compound, symmetry, case, functional, result
DyTcB2, Pnma, "partner: Al(111), face: (1 0 0)", r²SCAN+rVV10, work of adhesion to Al(111) (r2SCAN+rVV10) 3.03 J/m²; r2SCAN+rVV10 wetting ratio with Al(111) 1.38; r2SCAN+rVV10 interfacial energy with Al(111) 0.79 J/m²
cubic cadmium selenide (110) on top of gold(I) bromide (001), -, -, r²SCAN+rVV10 with HSE06 band edges, E_v(film) - E_v(substrate) -0.0723 eV; E_c(film) - E_c(substrate) -1.19 eV
monoclinic hafnium oxide (111) on top of indium tantalate (11-1), -, -, r²SCAN+rVV10 with HSE06 band edges, E_v(film) - E_v(substrate) 0.484 eV; E_c(film) - E_c(substrate) 0.790 eV
Fm-3m CeO2(111) on C2/c Bi2Ti4O11(201), -, -, r²SCAN+rVV10 with HSE06 band edges, E_v(film) - E_v(substrate) 0.0650 eV; E_c(film) - E_c(substrate) -0.0144 eV
hexagonal molybdenum disulfide (0001)/SiC2N4(111) interface, -, -, r²SCAN+rVV10, work of interfacial separation 0.0561 J/m²; shortest distance across the interface 2.30 angstrom; interfacial dipole -0.743 eV
"rubidium chloride (100) on top of indium(I) bromide (010), fit 2", -, -, r²SCAN+rVV10 with HSE06 band edges, E_v(film) - E_v(substrate) -2.69 eV; E_c(film) - E_c(substrate) 2.30 eV
"Si0.0625Ge0.9375/Si0.4375Ge0.5625, strained to Si (001)", -, -, HSE06 + SOC, E_c(second layer) - E_c(first layer) -0.162 eV; E_v(first layer) - E_v(second layer) 0.397 eV; computed bandgap of the first layer 0.498 eV; computed bandgap of the second layer 0.733 eV
strontium fluoride (110)/sodium telluride (110) interface, -, -, r²SCAN+rVV10, work of interfacial separation 0.430 J/m²; shortest distance across the interface 2.17 angstrom; interfacial dipole -1.47 eV